| Compound | Space group | System | Method | Remark | γ$_{surf}$ [J/m²] |
|---|---|---|---|---|---|
| NbVMo2B4 | Amm2 | (010) surface, 4.7 Å film | PBEsol | - | 4.2 |
| RuIr | P-3m1 | (10-10) surface, 4.7 Å film | r2SCAN+rVV10 | doubtful: it includes the strain energy of another functional's geometry | 3.1 |
| Fe$_4$Pd$_4$Ni | #139 | (001) surface, 7.2 Å thick | EAM (force field) | - | 1.7 |
| Ni$_2$AuZn | #59 | (100) surface, 8.5 Å thick | PET-OMat-S (machine-learned potential) | doubtful: the cells may differ in a second way, such as a distortion that only some of them made, so their differences needn't come from the stated change | 1.3 |